Calculated properties

formula  space group  case  method  remark  Fermi contact hyperfine coupling of ⁵³Cr [MHz]  b(⁵³Cr) (hyperfine convention A∥ = a_iso + 2b) [MHz]
diamond-cubic germanium  -  interstitial chromium, at the measured lattice, charge +1, spin 5/2, about Td symmetry, nucleus: Cr with 10 Ge at 2.57 to 2.86 Å, part of the defect and with the most spin  PBEsol on HSE06 geometries  transition-metal guests' couplings missed their lab check; the orbital term is left out, and may be large  15.3  0.00
zinc-blende GaP  F-43m  Cr on Ga's site, charge 0, spin 3/2, about C3v symmetry, nucleus: Cr with 4 P at 2.36 to 2.38 Å, part of the defect and with the most spin  PBEsol on HSE06 geometries  transition-metal guests' couplings missed their lab check; the orbital term is left out, and may be large  12.6  -3.86
hexagonal lanthanum oxide  -  lanthanum-site chromium, charge +1, spin 1, about C3v symmetry, nucleus: Cr with 4 O at 1.77 to 1.82 Å, part of the defect and with the most spin  PBEsol on HSE06 geometries  transition-metal guests' couplings missed their lab check; the orbital term is left out, and may be large  23.4  -10.8